Computed values

Compound	Space group	Theory	Volume per atom [A^3/atom]
Co1 Hf3 Ni2	P4/mmm	r2SCAN meta-GGA	15.8
Ni2Pd3Pt3	Immm	r2SCAN meta-GGA	14.1
Cs2 H2 S4 Th1	P-1	r2SCAN+rVV10	28.1
In5 Sc4 Y1	P4/mmm	r2SCAN meta-GGA	23.1